Task: estimate the PBEsol result for Ni migration by the vacancy mechanism in Pt (Fm-3m) (path: the lowest for long-range travel, on Pt's site, paired with a vacancy of Pt) (remark: a rival form or path lies close; this method missed its lab check).
Answer: migration volume (positive if pressure raises the barrier) 1.9 Å^3, rate of change of the diffusion barrier with equibiaxial tensile strain in the (111) plane, lowest value over orientations -54 meV/%, maximum ∂E_m/∂ε_biax over orientations, (111) plane, tensile strain positive -9 meV/%, lowest (signed) strain coefficient of the migration energy among orientations, under uniaxial tension along [100] -80 meV/% and highest change in migration barrier per unit tensile strain over all orientations, uniaxial stress along [100] 31 meV/%

Q: What does HSE06 on r2SCAN+rVV10 geometries give for a bilayer of GaSe-type GaInS2 (S-In-Ga-S from the bottom) on GaSe-type GaInS2 (S-Ga-In-S from the bottom) in AbbA BccB stacking (bottom-up stacking notation, uppercase anions) (remark: not checked against measurements)?
A: The VB maximum position w.r.t. the vacuum above the slab (at 0.21 of the Γ→K segment) is -6.408 eV, the contribution of layer 1 from the bottom to the valence band maximum is 50 %, the contribution of layer 2 from the bottom to the valence band maximum is 50 %, the CBM at Γ vs. vacuum (top surface) is -3.927 eV, the contribution of layer 1 from the bottom to the conduction band minimum is 49 % and the contribution of layer 2 from the bottom to the conduction band minimum is 51 %.

Task: estimate the HSE06 + transition-state theory with r2SCAN prefactors result for amorphous indium gallium zinc oxide (In:Ga:Zn = 2:1:3 in atomic ratio) with interstitial hydrogen (average over sites) (remark: a learned potential made the glass; not checked against measurements; only 11 of 28 sites gave a value; in r2SCAN it would probably ionise first at some sites; a larger cell would probably lower r2SCAN's barrier at most sites).
Answer: common logarithm of the jump frequency in s⁻¹, lowest-barrier step from H on a metal to a hydroxyl group, charge -1, 100 °C 0.5

Q: What does r2SCAN give for W-site Co at the symmetric tilt grain boundary with (114) boundary plane and [1-10] tilt axis in C11b WSi2 (areal solute density 1/0.82 nm⁻²) (remark: not checked against measurements)?
A: The free-surface minus interface segregation energy per solute atom (Rice-Wang, negative = embrittling), with the most stable site on either fracture surface is -0.28 eV, the change in the Griffith work of interfacial separation due to the solute (most stable site on either fracture surface) is -0.05 J m⁻² and the free-surface segregation energy ΔE_seg^FS in WSi2, relative to the solute on a substitutional bulk site, for the most stable site on either fracture surface (negative = segregation favored) is -2.09 eV.

Task: estimate the HSE06 result for lanthanum on the hafnium site paired with carbon on the oxygen site in monoclinic HfO2 (P21/c) (global-minimum configuration found for each charge state) (remark: the supercell may bias an open shell's anisotropy; it may have changed its form; not checked against measurements).
Answer: Fermi level above E_V at which the stable charge state changes between 0 and -1, with -2% biaxial strain in the (001) plane 3.446 eV

Task: estimate the r2SCAN result for an H atom (neighbours Zn at 1.63 Å (which has 3 O), Zn at 1.68 Å (3 O); nearest O at 2.56 and 2.61 Å) at an O vacancy holding two H (charge 0; as two H on metals; the missing O was bonded to 1 Ga and 3 Zn; nearest metals Ga at 1.6 Å, Zn at 2.1 Å, Zn at 2.2 Å, Zn at 3.0 Å and Zn at 3.5 Å) in amorphous GaZnO_x (Ga/Zn = 1/5) (remark: such values missed their lab check, which had only other elements; a learned potential made the glass; includes a lasting rearrangement of the glass).
Answer: ²H quadrupolar coupling constant (C_Q) 0.052 MHz and EFG asymmetry parameter η 0.73

Task: estimate the RPBE//rev-vdW-DF2 result for H2_ads + Cl_ads -> HCl_ads + H_ads on Ni2Al3(10-11) (Al-terminated) (remark: not checked against measurements).
Answer: ΔE_rxn (species adsorbed separately) 1.41 eV

Task: estimate the B3LYP-D4/C-PCM with no outer waters result for aqueous-phase [Ba(C3H2O4)(H2O)8] (tricapped trigonal prismatic, singlet, ligand bound by 1 carboxyl O; ligand, in any protonation state: malonate).
Answer: barium–carboxyl oxygen bond length 2.729 Å, shortest barium–water bond length 2.793 Å and largest Ba–O_w bond distance 2.928 Å